Simulation summary

With r2SCAN+rVV10, we obtain for NpI3Cl [Cmcm] an absolute local spin moment on Np including SOC of 2.76 Bohr magnetons.
With r2SCAN+U, we obtain for MoPbF5 [C2/c] an absolute local spin moment on Mo including SOC of 1.71 Bohr magnetons.
Calculations on W3Fe [Cmmm] with DFT (r2SCAN) yield an absolute local spin moment on Fe including SOC of 2.63 Bohr magnetons.
With DFT (r2SCAN), we obtain for Mn2Ta4N [Fd-3m] an absolute local spin moment on Mn including SOC of 2.38 Bohr magnetons.